Calculated properties

| crystal | symmetry | functional | result |
|---|---|---|---|
| HgI$_{3}$Li | Cmc2$_{1}$ | r²SCAN+rVV10 shifted to the HSE06 gap | refractive index at long wavelengths 2.22; electronic permittivity 4.93; refractive index at 589 nm 2.38; birefringence at long wavelengths 0.166; birefringence at 589 nm 0.209; onset of direct absorption at 1 per μm 2.75 eV |
| Ba$_{5}$PbS$_{6}$ | C2/m | r²SCAN+rVV10 shifted to the HSE06 gap | refractive index at long wavelengths 2.26; electronic permittivity 5.09; refractive index at 589 nm 2.38; birefringence at long wavelengths 0.002; birefringence at 589 nm 0.002; Abbe number 13 |
| ClInO$_{4}$Sb$_{2}$ | P4/mmm | r²SCAN shifted to the HSE06 gap | refractive index at long wavelengths 2.29; electronic permittivity 5.26; refractive index at 589 nm 2.40; birefringence at long wavelengths 0.106; birefringence at 589 nm 0.092; onset of direct absorption at 1 per μm 2.72 eV |
| C14H28MnN2O12S2 | P-1 | r²SCAN+rVV10 shifted to the HSE06 gap | refractive index at long wavelengths 1.59; electronic permittivity 2.53; refractive index at 589 nm 1.61; birefringence at long wavelengths 0.146; birefringence at 589 nm 0.158; Abbe number 49 |